DFT results

1. Sr₂NbMoO₆ [No. 225]: r2SCAN+U electric field gradient V_zz at Sr -0.02 ×10²¹ V/m², (V_xx − V_yy)/V_zz at the Sr site 0.00, size of the Sr NMR quadrupolar coupling C_Q 0.150 MHz, highest ν_NQR(Sr) 0.025 MHz, electric field gradient V_zz at Nb -0.23 ×10²¹ V/m², (V_xx − V_yy)/V_zz at the Nb site 0.00
2. Y4IrPd2 [R-3m]: r²SCAN calculated bandgap 0.00 eV
3. La₂ZrNi₉ [No. 166]: r²SCAN ε_1 at 633 nm -4.6, imaginary part of the relative permittivity at 633 nm 26
4. C₅H₁₁Cl₂N₃ [No. 4]: HSE06 calculated bandgap 5.71 eV
5. Ba₂VH₆ [No. 225]: r²SCAN formation enthalpy -0.59 eV atom⁻¹
6. ZrPd₁₂Cu₆ [No. 148]: r²SCAN orbital-resolved DOS at E_F for Zr 4d (eV⁻¹ per Zr atom) 0.30, orbital-resolved DOS at E_F for Pd 4d (eV⁻¹ per Pd atom) 0.41, orbital-resolved DOS at E_F for Cu 3d (eV⁻¹ per Cu atom) 0.13
7. C₇H₆ClNO [No. 14]: r2SCAN+rVV10 E_above_hull 399 meV atom⁻¹, crystal binding energy relative to isolated atoms 4.87 eV atom⁻¹, density 1.58 g/cm^3
8. Rb₃As₂Br₆Cl₃ [No. 164]: r2SCAN+rVV10 m_e* 0.37 m₀
9. K5CrO4F2 [Amm2]: r2SCAN + spin-orbit coupling Cr orbital moment for magnetization along the b axis -0.008 Bohr magnetons, m_L(Cr) with spins along the a direction -0.008 Bohr magnetons
10. Sc6Mg2C [Fm-3m]: r²SCAN magnetization M 0.06 μB per atom
11. Ca₂Pd₂Pt [No. 15]: r²SCAN free-carrier plasma frequency 3.05 eV, r.m.s. Fermi speed 4.73 ×10⁵ m/s, resistivity–mean free path product (ρλ) 27.0 ×10⁻¹⁶ Ω m², smallest principal plasma frequency 2.64 eV, plasma frequency along the direction where it is highest 3.62 eV, ρ_0λ along the best axis 18.3 ×10⁻¹⁶ Ω m²
12. Ba6RhN2Br3 [C2/m]: r2SCAN+rVV10 E_above_hull 0.0 meV atom⁻¹, crystal binding energy relative to isolated atoms 4.14 eV atom⁻¹, density 5.44 g/cm^3
13. Ti₄Ta₂WMo₂ [No. 2]: r²SCAN calculated band gap including spin-orbit coupling 0.00 eV
14. Zn₂NiAsO₆ [No. 15]: r2SCAN+U Zn 3d orbital occupancy per atom 9.9, occupied Zn 3d band center relative to the valence band maximum -4.57 eV, Ni 3d orbital occupancy per atom 8.1, occupied Ni 3d band center relative to the valence band maximum -3.30 eV, As 4s orbital occupancy per atom 0.6, occupied As 4s band center relative to the valence band maximum -9.83 eV
15. CaPd₁₂Sn₃ [No. 123]: r²SCAN mean Ca Bader volume 11.4 Å^3, mean Pd Bader volume 16.9 Å^3, mean Sn Bader volume 15.5 Å^3
16. CrP₄O₁₁ [No. 14]: r2SCAN+U mean Bader charge on chromium atoms 1.61 e, mean Bader charge on phosphorus atoms 3.88 e, mean Bader charge on oxygen atoms -1.56 e
17. Mg4Pd2PtAg [R-3m]: r²SCAN mean atomic volume 16.2 Å3/atom
18. LaCo3Cu2 [P6/mmm]: r²SCAN orbital-resolved DOS at E_F for La 5d (eV⁻¹ per La atom) 0.41, orbital-resolved DOS at E_F for La 4f (eV⁻¹ per La atom) 0.047, orbital-resolved DOS at E_F for Co 3d (eV⁻¹ per Co atom) 0.33, orbital-resolved DOS at E_F for Cu 3d (eV⁻¹ per Cu atom) 0.045
19. Y2Rh12P7 [P-3]: r²SCAN formation enthalpy -1.02 eV atom⁻¹
20. C₄H₁₄Cl₂NO₈Sm [No. 4]: r2SCAN+rVV10 hole eff. mass (b direction) 3.9 m₀, effective mass of holes in a direction inclined at 10° to [101̄] 19 m₀
21. MgCuAu₁₄ [No. 123]: r²SCAN formation enthalpy -0.10 eV atom⁻¹
22. MgAu2ZnGa [P3m1]: r²SCAN reflectivity for light of wavelength 450 nm 61 %, reflectivity for light of wavelength 550 nm 54 %, reflectivity for light of wavelength 633 nm 56 %, reflectivity for light of wavelength 650 nm 56 %
23. Y3CoZn [P-1]: r²SCAN bulk modulus K 51 GPa
24. Ni₅Pd₁₂Pt [No. 12]: HSE06 calculated bandgap 0.00 eV
25. AgBi2O4 [P4/ncc]: r²SCAN mean Bader charge on silver atoms 0.91 e, mean Bader charge on bismuth atoms 1.86 e, mean Bader charge on oxygen atoms -1.16 e
26. CaCuAu₃ [No. 107]: r²SCAN interband ε_2 at 0.5 eV 74, interband ε_2 at 0.75 eV 47, interband ε_2 at 1 eV 35, interband ε_2 at 1.25 eV 24, interband ε_2 at 1.5 eV 15, interband ε_2 at 2 eV 12
27. LaInGeSe₄ [No. 4]: r2SCAN+rVV10 modulus of rigidity (G) 14.3 GPa, Young's modulus E 36.0 GPa, lateral contraction ratio ν 0.26, density 5.36 g/cm^3, K 24.4 GPa, universal elastic anisotropy (A_U) 0.78
28. ZrNbFe [Amm2]: r²SCAN electronic DOS at the Fermi energy 0.84 per eV per atom
29. ScHf3Al8 [P3m1]: r²SCAN mean Bader charge on scandium atoms 1.38 e, mean Bader charge on hafnium atoms 0.88 e, mean Bader charge on aluminum atoms -0.50 e
30. BaFe₂Nb₂(PO₄)₆ [No. 146]: r2SCAN+U elastic constant C15 -2.8 GPa
31. Zr₂Se [No. 12]: r²SCAN CIE L* 73, a* 2, color parameter b* 6, CIELAB chroma C* 7
32. YPtSi₃ [No. 10]: r²SCAN Y 4d orbital occupancy per atom 2.2, occupied Y 4d band centre relative to E_F -2.88 eV, Pt 5d orbital occupancy per atom 8.9, occupied Pt 5d band centre relative to E_F -4.92 eV, Si 3p orbital occupancy per atom 2.8, occupied Si 3p band centre relative to E_F -4.05 eV